DFT results

Calculations on K3LiF4 (space group Pm-3m) with PBEsol (remark: doubtful: the cell and its end members may not have kept one structure) yield an E_mix (ref. LiF and KF, both Fm-3m) of 160.9 meV/atom.